First-principles data

At the r²SCAN level, Sc$_4$Te$_4$Se (space group I4/m, #87) shows a magnetization M of 0.00 μB/atom.
According to r²SCAN, Zn2Zr3O8 (space group P63mc) has a magnetization M of 0.00 μB/atom.
According to HSE, CrSn$_{24}$Ge$_7$Te$_{32}$ (space group R3m, #160) has a Heyd–Scuseria–Ernzerhof (HSE06) energy gap E$_g$ of 0.00 eV.
At the r²SCAN level, a neutral N vacancy in Hf$_4$In$_2$CN (space group P-3m1, #164) (N-rich) shows a formation energy E$_f$ of 4.31 eV.
According to r²SCAN, Pd5Sn (space group Cmme) has a volume per atom of 15.7 Å³/atom.
According to r2SCAN+rVV10, KBS2 (space group R-3c) has a magnetization M of 0.00 μB/atom.
According to r²SCAN, Mn2Fe3Ge (space group P63/mmc) (remark: the magnetic order is undecided) has a largest atomic magnetic moment of 3.71 Bohr magnetons, a saturation magnetisation μ_0M_s of 2.11 T, an absolute spin polarisation at the Fermi level of 14 % and an energetic preference for ferromagnetism over the lowest-lying alternative ordering of 3 meV per magnetic atom.
At the r²SCAN level, ScMn$_6$GaGe$_5$ (space group P-6m2, #187) shows a formation energy from the elements of -0.28 eV atom⁻¹.
According to HSEsol, MgZn$_3$Se$_4$ (space group I-42m, #121) has a volume per atom of 23.2 Å³/atom.
According to r²SCAN, the (011) surface of LaAu3Sn2 (space group Immm) has a ΔE_H* (r2SCAN) of -0.29 eV, a ΔE_Cl* (r2SCAN) of -1.34 eV and a r²SCAN adsorption energy difference ΔE_H* − ΔE_Cl* of 1.05 eV.
At the r²SCAN level, the (210) surface of NaSrHfNbO6 (space group F-43m) shows a surface energy per unit area of 1.43 J/m2.
According to r²SCAN, Pd$_4$Au (space group Immm, #71) has a calculated density of 13.37 g/cm3, a decomposition energy (negative if stable) of 13 meV per atom, a cohesive energy of 4.00 eV atom⁻¹ and a DOS(E$_F$) of 1.26 per eV per atom.